Simulation summary

RbHS (010) (No. 11), 5.0 Å slab / r²SCAN+D3(BJ) / conduction band minimum below the vacuum level: 1.29 eV
Hg3ZrSe2Br6 (001) (No. 14), 20.3 Å slab / mBEEF / conduction band minimum below the vacuum level: 4.79 eV
tetragonal YNbO4 (101) (No. 88), 4.7 Å slab / DFT (r2SCAN) / conduction band minimum below the vacuum level: 1.76 eV
AmCl3 (P63/m), (0001) surface, 8.2 Å film / hybrid DFT (HSE06) (remark: doubtful) / conduction band minimum below the vacuum level: 5.37 eV
Mg2La2Sb2N (100) (No. 139), 9.1 Å slab / DFT (r2SCAN) / conduction band minimum below the vacuum level: 3.29 eV
tin sulfide (Sn2S3), neutral Sn_{S} center (3-fold site) in a sheet, 30-site supercell / PBEsol+D3(BJ) (remark: doubtful) / conduction band minimum below the vacuum level: 5.03 eV
KAt (110) (No. 225), 12.7 Å slab / WC / conduction band minimum below the vacuum level: 2.37 eV
namansilite (NaMnSi2O6), (110) facet, 12.6 Å slab / hybrid DFT (HSE06) / conduction band minimum below the vacuum level: 4.69 eV